Simulation summary

Compound  System  Method  Remark  Result
amorphous HfO2/amorphous InGa3Zn2O8 heterostructure  model's 2 O atoms bonded to two Ga and one Hf in the amorphous InGa3Zn2O8 in a stack  PBEsol on HSE06 geometries  atoms' shifts narrowly missed their lab check; one small model of the interface  mean initial-state O 1s core-level shift (CLS), referenced to the average BE inside the a-InGa3Zn2O8 -0.24 eV; minimum initial-state O 1s core-level shift relative to the mean line inside the amorphous InGa3Zn2O8 -0.29 eV; highest initial-state O 1s binding energy shift with respect to the average inside the a-InGa3Zn2O8 -0.18 eV
TiN(001)/a-HfO2/a-SiO2/TiN(001) with 1.7 nm⁻² of excess O  model's 18 O atoms bonded to four Hf in the amorphous HfO2 in a stack  PBEsol on r2SCAN geometries  atoms' shifts narrowly missed their lab check; one small model of the interface; the shift's zero is unsure by a few tenths of an eV  O 1s ΔBE (initial state, mean) vs. the a-HfO2 average at 3–5.5 Å from the metal 0.30 eV; minimum initial-state O 1s core-level shift relative to the mean line in amorphous HfO2 3 to 5.5 Å from the metal -0.05 eV; highest O 1s binding energy shift in the initial-state approximation, relative to the average binding energy in amorphous HfO2 at 3–5.5 Å from the metal 0.86 eV
amorphous phase of In-Ga-Zn-O with 3:1:2 cation stoichiometry  15 O atoms (those within 4 Å of the defect) at an O vacancy holding two H (charge 0; as two H on metals; the missing O was bonded to 2 In and 1 Ga; nearest metals In at 1.8 Å, Ga at 2.1 Å, In at 2.4 Å, Ga at 3.1 Å and Zn at 3.4 Å)  r²SCAN  not checked against measurements; a learned potential made the glass; includes a lasting rearrangement of the glass  average initial-state O 1s core-level binding energy shift relative to the same atoms in the defect-free structure 0.06 eV
amorphous phase of In-Ga-Zn-O with 1:2:1 cation stoichiometry  12 O atoms (those within 4 Å of the defect) at interstitial H (charge -1; as H on metal; nearest metals Zn at 1.6 Å, In at 1.9 Å, Ga at 2.8 Å, In at 2.9 Å and In at 2.9 Å)  r²SCAN  not checked against measurements; a learned potential made the glass; usually not the lowest form at this charge; without the cell's charged background, about 0.2 eV higher per unit of positive charge  average initial-state O 1s core-level binding energy shift relative to the same atoms in the defect-free structure -0.17 eV
amorphous phase of In-Ga-Zn-O with 1:1:4 cation stoichiometry  11 non-hydroxyl O atoms (those within 4 Å of the defect) at interstitial H (charge +1; as a hydroxyl; nearest metals In at 2.5 Å, Zn at 2.5 Å, Zn at 2.5 Å, Zn at 2.7 Å and In at 2.8 Å)  r²SCAN  not checked against measurements; a learned potential made the glass; includes a lasting rearrangement of the glass; without the cell's charged background, about 0.2 eV higher per unit of positive charge  average initial-state O 1s core-level binding energy shift relative to the same atoms in the defect-free structure 0.10 eV
amorphous InGaZnO4 (a-InGaZnO4)  13 O atoms (those within 4 Å of the defect) at an O vacancy holding one H (charge +1; as H on metal; the missing O was bonded to 2 In and 1 Zn; nearest metals In at 2.1 Å, In at 2.1 Å, Zn at 2.3 Å, Ga at 2.9 Å and Zn at 3.1 Å)  r²SCAN  not checked against measurements; a learned potential made the glass; the structure isn't a minimum in HSE06; without the cell's charged background, about 0.2 eV higher per unit of positive charge  average initial-state O 1s core-level binding energy shift relative to the same atoms in the defect-free structure 0.18 eV
amorphous In-Ga oxide (In:Ga = 3:1)  13 O atoms (those within 4 Å of the defect) at an O vacancy holding one H (charge +1; as H on metal; the missing O was bonded to 3 In and 1 Ga; nearest metals Ga at 1.7 Å, In at 2.2 Å, In at 2.5 Å, Ga at 3.3 Å and In at 3.4 Å)  r²SCAN  not checked against measurements; a learned potential made the glass; without the cell's charged background, about 0.2 eV higher per unit of positive charge  average initial-state O 1s core-level binding energy shift relative to the same atoms in the defect-free structure 0.05 eV
a-HfO2 between two TaN(001) contacts (4.8 extra O/nm²)  model's 3 O atoms bonded to three Hf and one Ta in the amorphous HfO2 in a stack  PBEsol on r2SCAN geometries  atoms' shifts narrowly missed their lab check; one small model of the interface; the stack has a lower, rebuilt form; the shift's zero is unsure by a few tenths of an eV  O 1s ΔBE (initial state, mean) vs. the a-HfO2 average at 3–5.5 Å from the metal 0.08 eV; minimum initial-state O 1s core-level shift relative to the mean line in amorphous HfO2 3 to 5.5 Å from the metal -0.09 eV; highest O 1s binding energy shift in the initial-state approximation, relative to the average binding energy in amorphous HfO2 at 3–5.5 Å from the metal 0.27 eV